Calculated properties

| Formula | Symmetry | Method | Real part of the dielectric function at 633 nm | Imaginary part of the dielectric function at 633 nm |
|---|---|---|---|---|
| RuGe | #221 | r2SCAN meta-GGA | 6.4 | 15 |
| Ti3Mn2Ir | #123 | r2SCAN meta-GGA | 7.1 | 30 |
| Ni9InGe2 | #123 | r2SCAN meta-GGA | -15 | 25 |
| Sc2Pd3Si4 | #64 | r2SCAN meta-GGA | 0.29 | 19 |
| DyRh3B | #221 | r2SCAN meta-GGA | 14 | 28 |
| UAl | #51 | r2SCAN meta-GGA | -0.45 | 39 |
| Ca2Ni4Ge3P | #115 | r2SCAN meta-GGA | -5.9 | 10 |
| Sr3Rh2Cu | #167 | r2SCAN meta-GGA | 0.22 | 11 |
| Mg5Rh6Si | Cmmm | r2SCAN meta-GGA | -3.7 | 16 |
| Mg2InSn3 | #123 | r2SCAN meta-GGA | -39 | 27 |
| Sc5Ti3N8 | #166 | r2SCAN meta-GGA | 2.0 | 1.5 |
| La2Pd6Ga | #166 | r2SCAN meta-GGA | 8.0 | 18 |